DFT results

According to MACE-MPA-0 (machine-learned potential), Zr₂TaSiC₄ (P3m1) (+3% biaxial strain in the (11-20) plane) has a lowest optical phonon at the zone centre (negative if imaginary) of 58.17 cm⁻¹. According to DFT-PBEsol, Sr₂ZrTiO₆ (C2/m) has a lowest optical phonon at the zone centre (negative if imaginary) of 60.80 cm⁻¹, a mean electronic relative permittivity of 5.363 and a long-wavelength refractive index (mean over directions) of 2.316. According to WC, Sc₂C (discandium carbide) (P3̄m1) (-0.5% biaxial strain in the (0001) plane) has a theoretical band gap of 0.0 eV. At the DFT-PBEsol level, AgGa₂Ge (P4/mmm) (on the lattice of MgGa2Ge) shows a resistivity times mean free path, ρλ (along c) of 7.568 10⁻¹⁶ Ω m².